Simulation summary

Calculations on NbLi₂SbO₆ (R3) (R3 configuration, 77% heteroatomic pairs) with DFT-LDA yield an energy measured from that of the R3 ordering with an unlike-pair fraction of 46% of -36.07 meV per atom.
Calculations on a sheet of MoS₂ (moly disulfide) with HSE06 hybrid DFT yield a computed direct gap Eg,dir of 2.162 eV.
Calculations on YAlO3 (R-3c) (-1.2% uniaxial strain along [0001]) with HSE06@PBE yield a computed bandgap energy of 7.02 eV.
Calculations on AlGa₂As₃ (I4̄m2) (+3% equibiaxial strain in (001)) with DFT (PBE) yield a relative change in the (001) interplanar spacing of -2.709 %.